Simulation summary

Formula	Space group	System	Functional	IP [eV]
(111)-oriented ZnRh₂O₄ spinel surface	-	-	r2SCAN	4.20
Cu2SiO4	I41/amd	(110) surface	r2SCAN+U	7.10
tetragonal AgI	P4/nmm	(001) surface	r2SCAN+rVV10	5.85
(100)-oriented Sn₂RuTe₂ surface	P2₁	-	r2SCAN+rVV10	4.45
LaCuO2	P21/m	(10-1) surface	r2SCAN+U+rVV10	4.11
Ba3Sr6Mg6Cu6As4P8	C2/m	(001) surface	r2SCAN	2.91
(011̄2)-oriented Lu₂W₃O₁₂ surface	R3̄c	-	r2SCAN	8.36
(010)-oriented Cu₂SiO₃ surface	Amm2	-	r2SCAN	5.18
(001)-oriented CuP₁₅ surface	P1̄	-	r2SCAN	5.52
(011)-oriented CsRbF₂ surface	Pnma	-	r2SCAN	5.56
(001)-oriented HfSe₂Cl₂ surface	C2/m	-	r2SCAN+rVV10	5.95
(001)-oriented BaCaSiO₄ surface	P2₁2₁2₁	-	r2SCAN	4.96
Al₂O₂(CN₂)	Cmc2₁	(110) surface plane	r2SCAN+rVV10	7.11
(011̄2)-oriented Mg₁₇V₆O₃₂ surface	R3̄m	-	r2SCAN	5.71
(100)-oriented CdB₂O₄ surface	I4̄	-	r2SCAN	7.30
MgZnSnO4	I-42d	(001) surface	r2SCAN	6.13
(101)-oriented Li₂MgSnSe₄ surface	P2₁	-	r2SCAN+rVV10	5.93
(0001)-oriented Tl₂Se surface	P6₃/mmc	-	r2SCAN+rVV10	4.18
(021)-oriented CuCrO₄ surface	Pnma	-	r2SCAN+U+rVV10	7.98
N-apatite (Gd₅Si₃O₁₂N)	-	(0001) surface plane	r2SCAN	3.50
(112̄0)-oriented BiSc₃Ge₁₂Se₁₈ surface	R3̄	-	r2SCAN+rVV10	5.00
(100)-oriented NaFeO₂ surface	Pmmn	-	r2SCAN+U+rVV10	4.40
(001)-oriented BiAuCl₄ surface	P4₁22	-	r2SCAN	6.71
(001)-oriented Th₄N₅H surface	P2/m	-	r2SCAN	3.50